Formula & Case & Theory & Remark & Result \\
\hline
B at the fcc Cu Σ27(115)[1-10] symmetric tilt grain boundary & 1.00 nm² per solute atom & RPBE & only its sign in r2SCAN was checked against measurements & Rice-Wang change in cleavage work per impurity atom (negative when embrittling), impurity at its minimum-energy site on either cleaved surface 0.04 eV \\
lithium solute at the Σ9 (114)[1-10] coincidence-site-lattice symmetric tilt boundary in bcc molybdenum & 0.84 nm² per solute atom & RPBE & only its sign in r2SCAN was checked against measurements & Rice-Wang change in work of separation per solute atom, solute left in its as-cleaved position (negative if embrittling) -1.04 eV \\